Calculated properties

According to OFR2, SnPt4Si3S4 [P1, triclinic] has an energy of mixing from PtSiS and PtSnS in the Pca21 structure of 35.60 meV/atom.

According to AM05, SnPt2SiS2 [P21, monoclinic] has an energy of mixing from PtSiS and PtSnS in the Pca21 structure of 46.21 meV/atom.